Computed values

CsK3Cd2Hg2Sb4 (Pm), 1 + 1 superlattice by PET-MAD-S 1.6+D3(BJ) (machine-learned potential) => shear modulus (Hill average) 17.27 GPa, Young's modulus (Hill average) 42.01 GPa, highest zone-centre vibration of the computed cell 167.7 cm⁻¹
hexagonal Co6AgIr (P-6m2), 1/1 superlattice by PET-OMat-S (machine-learned potential) => shear modulus (Hill average) 70.01 GPa, Young's modulus (Hill average) 184.3 GPa, highest zone-centre vibration of the computed cell 258.1 cm⁻¹, Poisson's ratio (Hill average) 0.316, longitudinal speed of sound in a polycrystal 4.844 km/s, transverse speed of sound in a polycrystal 2.512 km/s
orthorhombic Ta2Nb2C2TeS (Pmn2_1), 2/2 superlattice by PET-OMAD-S (machine-learned potential) => shear modulus (Hill average) 114.0 GPa, Young's modulus (Hill average) 289.8 GPa, Poisson's ratio (Hill average) 0.271, longitudinal speed of sound in a polycrystal 5.901 km/s, transverse speed of sound in a polycrystal 3.309 km/s, elastic Debye temperature 448.9 K
hexagonal BaSrPt2As2 (P-6m2), 2/2 superlattice by PET-OMAD-S (machine-learned potential) => shear modulus (Hill average) 25.44 GPa, Young's modulus (Hill average) 68.39 GPa
rhombohedral BaSrHfSnO6 (R-3m), 2/2 superlattice by SevenNet-0 (machine-learned potential) => shear modulus (Hill average) 87.92 GPa, Young's modulus (Hill average) 220.5 GPa, Poisson's ratio (Hill average) 0.254, longitudinal speed of sound in a polycrystal 6.120 km/s, transverse speed of sound in a polycrystal 3.516 km/s, elastic Debye temperature 477.5 K
CdHgZn2Se4 (P3m1), 1 + 1 superlattice by Stillinger-Weber (force field) => shear modulus (Hill average) 26.03 GPa, Young's modulus (Hill average) 68.17 GPa, highest zone-centre vibration of the computed cell 317.4 cm⁻¹
In2GaAlO6 (R3) by SevenNet-0 (machine-learned potential) => shear modulus (Hill average) 67.87 GPa, Young's modulus (Hill average) 177.8 GPa, elastic constant C11 296.9 GPa, elastic constant C12 140.1 GPa, elastic constant C13 89.22 GPa, elastic constant C33 211.4 GPa
monoclinic RbAgY2F8 (P2_1/m), 2/2 superlattice by SevenNet-l3i5+D3(BJ) (machine-learned potential) => shear modulus (Hill average) 22.29 GPa, Young's modulus (Hill average) 59.52 GPa
InAlNSb (P3m1) by MACE-MPA-0 (machine-learned potential) => shear modulus (Hill average) 20.83 GPa, Young's modulus (Hill average) 56.03 GPa, elastic constant C11 75.37 GPa, elastic constant C12 44.83 GPa, elastic constant C13 48.50 GPa, elastic constant C33 122.3 GPa
orthorhombic Ti2NbVSi3Pd (Pmmm), 2/2 superlattice by PET-OMAD-S (machine-learned potential) => shear modulus (Hill average) 62.08 GPa, Young's modulus (Hill average) 165.5 GPa, Poisson's ratio (Hill average) 0.333, longitudinal speed of sound in a polycrystal 6.260 km/s, transverse speed of sound in a polycrystal 3.133 km/s, elastic Debye temperature 432.9 K
zinc-blende GaSb (F-43m) by r²SCAN => shear modulus (Hill average) 34.75 GPa, Young's modulus (Hill average) 85.67 GPa, elastic constant C11 86.36 GPa, elastic constant C12 36.87 GPa, elastic constant C44 43.64 GPa, Poisson's ratio (Hill average) 0.233 [observed: shear modulus 34 GPa (polycrystal, 298 K), Young's modulus 85 GPa (polycrystal, 298 K), C11 88.34 GPa (cubic), C12 40.3 GPa (cubic), C44 43.2 GPa (zinc blende, 300 K), Poisson's ratio 0.3 (sphalerite)]
KAgTa2O6 (P4/mmm), 1 + 1 superlattice by GGA-PBE => shear modulus (Hill average) 89.38 GPa, Young's modulus (Hill average) 232.7 GPa, Poisson's ratio (Hill average) 0.302, longitudinal speed of sound in a polycrystal 6.354 km/s, transverse speed of sound in a polycrystal 3.385 km/s, elastic Debye temperature 480.4 K
hexagonal MoWS2Se2 (P-6m2), 1/1 superlattice by PET-OMAD-S+D3(BJ) (machine-learned potential) => shear modulus (Hill average) 52.16 GPa, Young's modulus (Hill average) 128.3 GPa, elastic constant C11 228.6 GPa, elastic constant C12 57.38 GPa, elastic constant C13 24.92 GPa, elastic constant C33 103.5 GPa
hexagonal HgMgS2 (P6_3mc) by PET-OMat-S (machine-learned potential) => shear modulus (Hill average) 17.95 GPa, Young's modulus (Hill average) 48.33 GPa, elastic constant C11 78.22 GPa, elastic constant C12 44.80 GPa, elastic constant C13 34.98 GPa, elastic constant C33 86.19 GPa
In2GaAsPSb (Pc), 2 + 2 superlattice by PET-OMat-S (machine-learned potential) => shear modulus (Hill average) 22.45 GPa, Young's modulus (Hill average) 58.09 GPa
In2PSb (P-4m2) by PET-MAD-S 1.6 (machine-learned potential) => shear modulus (Hill average) 24.34 GPa, Young's modulus (Hill average) 63.22 GPa, elastic constant C11 90.16 GPa, elastic constant C12 24.91 GPa, elastic constant C13 41.60 GPa, elastic constant C33 74.62 GPa